r²SCAN ΔSCF on r²SCAN+rVV10 geometries run on hydroxyl-terminated α-Al2O3(0001) at a bridging OH coverage of 15.3 nm⁻², surface O atom (bonded to 2 Al, and to Al of the adsorbate; accepting an H bond from O; 0.1 Å above the adsorbate-free surface's top heavy atom) beside the adsorbed product of the step O-H* + AlH3(NEtMe2) → O-AlH2(NEtMe2)* + H2, adsorbate coverage of 0.73 per nm² (remark: its lab check passed, but had no case like this; the product may have lower forms) finished: O 1s binding energy (referenced to the vacuum level of the adsorbate-free surface, calibrated to one measured line) = 534.01 eV, EB(O 1s) − EB(substrate O 1s) = -0.23 eV, initial-state O 1s chemical shift referenced to the substrate signal = -0.44 eV, final-state (screening) contribution to the O 1s binding energy shift from the substrate line = 0.21 eV